Calculated properties

formula  system  method  remark  result
amorphous InGaZnO4  In atom (with a share of the trapped electrons; neighbours O at 2.10, 2.14 and 2.15 Å; nearest metal In at 2.87 Å; 3.4 Å from the defect) at interstitial H (charge -1; as a hydroxyl; nearest metals Ga at 2.4 Å, Ga at 2.4 Å, Zn at 2.6 Å, Zn at 3.1 Å and Zn at 3.1 Å)  DFT (r2SCAN)  such values missed their lab check, which had only other elements; a learned potential made the glass; metals trap two of the electrons, and in HSE06 such forms are almost never as stable as charge +1; includes a lasting rearrangement of the glass  ¹¹⁵In quadrupolar coupling constant C_Q -214 MHz; asymmetry parameter η of the electric field gradient tensor 0.38
a-In–Ga–Zn–O with cation ratio In:Ga:Zn = 10:1:1  In atom (bonded to 6 O; 2.88 Å from the defect) at interstitial H (charge -1; as H on metal; nearest metals In at 1.9 Å, In at 2.3 Å, In at 2.9 Å, Ga at 3.1 Å and Ga at 3.4 Å)  HSE06 on r²SCAN geometries  such values missed their lab check, which had only other elements; a learned potential made the glass; usually not the lowest form at this charge  ¹¹⁵In quadrupolar coupling constant C_Q 223 MHz
a-In–Ga–Zn–O with cation ratio In:Ga:Zn = 2:1:1  In atom (bonded to 5 O at 2.08 to 2.28 Å), quenched sample no. 1, free of defects  r²SCAN with semicore states  such values missed their lab check, which had only other elements; a learned potential made the glass; the sign means little, as η is near 1  ¹¹⁵In quadrupolar coupling constant C_Q 157 MHz
amorphous In2O3  In atom (bonded to 6 O at 2.08 to 2.26 Å), quenched sample no. 4, free of defects  LAK on r²SCAN geometries  such values missed their lab check, which had only other elements; a learned potential made the glass  ¹¹⁵In quadrupolar coupling constant C_Q -106 MHz